Task: estimate the DFT-r2SCAN result for Y2Al25N27 (space group Imm2, No. 44).
Answer: magnetization M 0.00 Bohr magnetons per atom

Task: estimate the r2SCAN+rVV10 result for Mg3W2Mo2N8H2 (space group P-3m1).
Answer: volume 9.1 Å³/atom

Q: What does r2SCAN+rVV10 give for CsHfReN4 (space group P63, No. 173)?
A: The modulus of elasticity in shear is 24 GPa and the Young's modulus (Y) is 59 GPa.

Task: estimate the r2SCAN+U+rVV10 result for Ni(BF4)F (space group P-1).
Answer: modulus of elasticity in shear 21 GPa and Young's modulus (Y) 52 GPa

Q: What does G0W0 from r2SCAN (with r2SCAN's spin-orbit coupling added) give for YSb3Te6 (space group P21/m)?
A: The calculated lowest direct energy gap at the G0W0 level including spin–orbit interaction is 0.76 eV and the calculated ΔEg (direct minus fundamental, SOC-corrected G0W0) is 0.14 eV.

Task: estimate the DFT-r2SCAN result for ZrSnO4 (space group P2/c, No. 13).
Answer: magnetization M 0.00 Bohr magnetons per atom

Q: What does DFT-r2SCAN give for rock-salt YbO?
A: The crystal density is 11.56 g/cm³, the cohesive energy is 5.61 eV atom⁻¹ and the DOS(EF) is 0.509 per eV per atom.

Q: What does DFT-r2SCAN give for Sr4NiPd3B4N4 (space group Pccm, No. 49)?
A: The γ (most stable face and termination) is 0.62 J/m² and the work function of the most stable termination of the lowest-energy surface is 1.32 eV.

Task: estimate the DFT-r2SCAN result for DyNi4As2 (space group P42/mnm, No. 136).
Answer: formation energy per atom -0.66 eV atom⁻¹

Q: What does DFT-r2SCAN give for NaSrGaTeO6 (space group I-4, No. 82)?
A: The volume is 11.5 Å³/atom.

Task: estimate the DFT-r2SCAN result for Ru14B9 (space group P-6, No. 174).
Answer: magnetization M 0.00 Bohr magnetons per atom

Q: What does DFT-HSE06 give for ZnAl2GeAs4 (space group I-4, No. 82)?
A: The calculated Eg^dir is 1.52 eV and the calculated band gap with SOC is 1.23 eV.

Task: estimate the r2SCAN+rVV10 result for In6Se7 (space group P21/m, No. 11).
Answer: crystal density 6.16 g/cm³, decomposition energy (negative if stable) 16 meV atom⁻¹ and cohesive energy 3.32 eV atom⁻¹

Task: estimate the DFT-r2SCAN result for the Ta3Re3O(211) surface (space group Fd-3m, No. 227).
Answer: surface formation energy 2.47 J/m²

Q: What does r2SCAN+D4 give for Bi2O3 (space group P-4, No. 81)?
A: The formation energy per atom is -1.25 eV atom⁻¹.
When Bi2O3 (P21/c) is measured, the formation enthalpy is -573.9 kJ/mol.

Q: What does DFT-r2SCAN give for BaPd3O4 (space group Pm-3n, No. 223)?
A: The magnetization M is 0.00 Bohr magnetons per atom.

Q: What does DFT-r2SCAN give for TaVO5 (space group Cmcm, No. 63)?
A: The stabilization energy due to electron self-trapping is 0.29 eV, the electron polaron level depth (E_CBM − ε_pol) is 1.15 eV and the small electron polaron binding energy on a metal or metalloid site is 0.29 eV.

Task: estimate the r2SCAN+rVV10 result for NaBi4S7 (space group R-3m, No. 166) (remark: the magnetic order is undecided).
Answer: maximum on-site magnetic moment 0.18 Bohr magnetons, magnetization 0.03 T, unsigned degree of spin polarisation at EF 28 % and FM stabilisation energy against the most favourable competing order 0.0 meV per magnetic atom

Task: estimate the DFT-r2SCAN result for the Pd2IrTe3(001) surface (space group Pnma, No. 62).
Answer: surface formation energy 0.50 J/m²

Q: What does r2SCAN with independent particles and G0W0's gap, at long wavelengths give for zinc-blende GaAs (space group F-43m, No. 216) (gap: G0W0, wavelength: 589, thickness: 500)?
A: The index of refraction n(λ → ∞) at the independent-particle level is 3.22 and the zero-frequency birefringence at the independent-particle level is 0.000.
In the lab, it shows a refractive index of 3.65 (zincblende, 298 K).

Task: estimate the DFT-r2SCAN result for the CoScO3 perovskite(120) surface (nonmagnetic calculation) (remark: may be polar).
Answer: surface formation energy 2.07 J/m²

Task: estimate the DFT-r2SCAN result for the NaAlSi(001) surface (space group P4/nmm, No. 129).
Answer: r2SCAN E_ads(H2O, molecular) -0.55 eV

Q: What does DD-RSH-CAM give for SiC (space group Cmc21, No. 36)?
A: The calculated difference between the lowest direct and fundamental band gaps (E_dir − Eg) in DD-RSH-CAM is 0.00 eV.

Task: estimate the DFT-r2SCAN result for ZnZr2N3 (space group R3m, No. 160).
Answer: crystal density 6.55 g/cm³, decomposition energy (negative if stable) 75 meV atom⁻¹, cohesive energy 5.88 eV atom⁻¹ and DOS(EF) 0.22 per eV per atom

Task: estimate the DFT-r2SCAN result for NaHfIr4AlSi2 (space group P4/mmm).
Answer: crystal density 12.14 g/cm³, decomposition energy (negative if stable) 64 meV atom⁻¹, cohesive energy 6.24 eV atom⁻¹ and DOS(EF) 0.17 per eV per atom

Q: What does DFT-r2SCAN give for LiInN (space group P-6m2)?
A: The B0 is 79 GPa.

Task: estimate the DFT-r2SCAN result for Sr16CuHf15O45F3 (space group R3, No. 146).
Answer: calculated Eg 2.06 eV

Task: estimate the r2SCAN+U+rVV10 result for Ni2V4MoO15 (space group C2/m).
Answer: crystal density 4.46 g/cm³ and decomposition energy (negative if stable) 30 meV atom⁻¹

Q: What does DFT-HSE06 give for π-GeS?
A: The calculated Eg is 1.99 eV.
Measurements on GeS (B16, Pnma) find a band gap of 1.77 eV.

Task: estimate the DFT-r2SCAN result for Zr2GaSi2Sb (space group Cmcm, No. 63).
Answer: magnetization M 0.00 Bohr magnetons per atom

Q: What does RPBE give for the ThCr2Si2-type BaRu2As2(001) surface (slab: large)?
A: The adsorption energy of atomic carbon at the GGA-RPBE level is 2.83 eV, the adsorption energy of atomic oxygen at the GGA-RPBE level is -0.24 eV and the carbon adsorption energy minus oxygen adsorption energy calculated with the RPBE functional is 3.07 eV.

Task: estimate the r2SCAN+rVV10 result for Bi12HfO20 (space group I23, No. 197).
Answer: crystal density 9.46 g/cm³, decomposition energy (negative if stable) 26 meV atom⁻¹ and cohesive energy 4.40 eV atom⁻¹